Calculated properties

Ta₂Mn₂NbNi (C2/m) | DFT (r2SCAN) | V/N 14.2 A^3/atom
HfP₂O₆F₂ (P3̄m1), atomically thin sheet, 1 layer | SevenNet-l3i5+D3(BJ) (machine-learned potential) | energy of cleavage 0.30 J/m2